Calculated properties

With DFT (r2SCAN), we obtain for the (111) surface of SrAgAsO4 [Cmcm] (remark: perhaps lowered by a distortion) a surface energy of 0.61 J/m^2.
With DFT (r2SCAN), we obtain for the (1 0 0) face of monoclinic SnWO₄ [P2₁/c] a surface energy of 0.19 J/m^2.
Calculations on the (112̄1) face of hexagonal Sc₄ZrNb₃Al₆ [P6mm] with DFT (r2SCAN) yield a surface energy of 1.83 J/m^2.
Calculations on the (1 0 4) face of tetragonal Mn₃Cu [P4/nmm] with DFT (r2SCAN) yield a surface energy of 1.60 J/m^2.
Calculations on the (102) surface of LaScGe [Pnma] with DFT (r2SCAN) yield a surface energy of 1.07 J/m^2.
Calculations on the (0 0 1) face of monoclinic Cs₂Pt₂In [C2/m] with r2SCAN+rVV10 yield a surface energy of 0.12 J/m^2.
Calculations on the (0 0 1) face of tetragonal LaLuSb [I4/mmm] with DFT (r2SCAN) yield a surface energy of 0.65 J/m^2.
Calculations on the (103) surface of Ni4IrB3 [I4/mcm] (no spin) with DFT (r2SCAN) yield a surface energy of 1.91 J/m^2.
With DFT (r2SCAN), we obtain for the (101̄1) face of hexagonal Ir₃B [P6₃/mmc] a surface energy of 2.28 J/m^2.
Calculations on the (112) surface of Ba2PdH4 [I4/mmm] with r2SCAN+rVV10 yield a surface energy of 0.69 J/m^2.
With DFT (r2SCAN), we obtain for the (1 0 1) face of monoclinic Zr₂Ta₂C₃ [C2/m] a surface energy of 2.27 J/m^2.
With DFT (r2SCAN), we obtain for the (1 0 3) face of monoclinic Ti₃Pd₂AuBN₂ [P2/m] a surface energy of 1.46 J/m^2.
With r2SCAN+rVV10, we obtain for the (110) surface of EuIn23As8Se23Br [Cm] a surface energy of 0.58 J/m^2.
With DFT (r2SCAN), we obtain for the (10-10) surface of Ta2AlC MAX phase [P63/mmc] a surface energy of 2.25 J/m^2.
With DFT (r2SCAN), we obtain for the (0 0 1) face of tetragonal Li₈Mg [I4/mmm] a surface energy of 0.50 J/m^2.
Calculations on the (01-11) surface of Ni2Zn2Ge [P-3m1] (no spin) with DFT (r2SCAN) yield a surface energy of 1.22 J/m^2.
Calculations on the (1 2 1) face of orthorhombic CdIn₂Zr₂S₈ [Imm2] with DFT (r2SCAN) yield a surface energy of 0.42 J/m^2.
With DFT (r2SCAN), we obtain for the (101̄2) face of Ta₄AlC₃ MAX phase a surface energy of 2.44 J/m^2.
Calculations on the (0 1 0) face of orthorhombic CaBiO₂Cl [Cmcm] with r2SCAN+rVV10 yield a surface energy of 0.48 J/m^2.
Calculations on the (1 1 3) face of tetragonal Ir₂GaGe₂ [P4̄c2] with DFT (r2SCAN) yield a surface energy of 0.78 J/m^2.
Calculations on the (101̄2) face of hexagonal ScCuSb [P6₃mc] with DFT-PBEsol yield a surface energy of 1.23 J/m^2.
Calculations on the (1 3 0) face of orthorhombic ErRh₃Be₂ [Imma] with DFT-PBEsol yield a surface energy of 2.18 J/m^2.
Calculations on the (1 1 0) face of cubic RhAlGe [F4̄3m] with DFT (r2SCAN) yield a surface energy of 1.27 J/m^2.
With r2SCAN+rVV10, we obtain for the (121) surface of CsRb3Cd4Cl12 [Pm] a surface energy of 0.38 J/m^2.